DFT results

We ran HSE06 on the Ag_In defect in bixbyite indium(III) oxide [Ia-3] (charge -1, spin 1/2, on the In site with 6 O at a mean 2.19 Å, about C2 symmetry) and found that its total silver spin population is 0.51 electrons, its total indium spin population is -0.01 electrons and its total oxygen spin population is 0.49 electrons.
We ran PBEsol on HSE06 geometries on interstitial Ag in wurtzite GaN [P63mc] (charge +2, spin 1/2, about Cs symmetry) and found that its total silver spin population is 0.12 electrons, its total gallium spin population is 0.02 electrons and its total nitrogen spin population is 0.87 electrons.